Simulation summary

[r2SCAN] Sc2ZnGeO6 (#146), for T = 600 K: lattice thermal conductivity = 2.9 W/(m K), isotopically pure lattice thermal conductivity = 2.9 W/(m K), lattice thermal conductivity in 100 nm grains = 2.5 W/(m K), lattice thermal diffusivity = 0.83 mm²/s, isochoric heat capacity = 3.55 MJ/(m³ K), heat capacity weighted anharmonic linewidth percent of frequency = 5.1
[r2SCAN] CdCuAgSiS4 (#82), for T = 300 K: lattice thermal conductivity = 1.7 W/(m K), isotopically pure lattice thermal conductivity = 1.7 W/(m K), lattice thermal conductivity in 100 nm grains = 1.0 W/(m K), lattice thermal diffusivity = 0.92 mm²/s, isochoric heat capacity = 1.79 MJ/(m³ K), heat capacity weighted anharmonic linewidth percent of frequency = 4.1